First-principles data

When cadmium on the indium site (next to 10 In and 2 Y) in YIn₇ (Fm-3m) (1/28 substitution) is calculated with HSE12s, the density of states within about 0.4 eV of the Fermi energy is 0.432 states/eV per atom.